First-principles data

We ran GGA-PBEsol on Cu2ZnZrSe4 [I-42m] (+1.5% shear strain between [001] and [100]) (remark: doubtful) and found that its low-frequency dielectric constant is 13.4.